Computed values

compound & system & method & remark & A$_{iso}$(⁶⁹Ga) [MHz] & principal hyperfine parameter A$_{ii}$(⁶⁹Ga), smallest by absolute value [MHz] & gallium-69 principal hyperfine parameter A of intermediate magnitude [MHz] & principal ⁶⁹Ga hyperfine coupling constant of largest magnitude [MHz] \\
\hline
amorphous In-Ga-Zn-O (In:Ga:Zn = 1:1:4) & Ga atom (neighbours O at 1.82, 1.84, 1.87 and 1.93 Å; nearest metal Zn at 2.98 Å; 4.17 Å from the defect) at an O vacancy (charge +1; the missing O was bonded to 1 In, 1 Ga and 1 Zn; nearest metals Ga at 1.7 Å, In at 2.1 Å, Zn at 2.4 Å, In at 3.5 Å and In at 3.5 Å) & HSE06 on r²SCAN geometries & not checked against measurements; a learned potential made the glass; it may ionize in a larger cell; this method's Ga and In couplings were 30 to 70% too small in two measured radicals; the isotropic part lacks core polarization; this form is never the stable one in HSE06 & 58.9 & 56.4 & 56.5 & 63.9 \\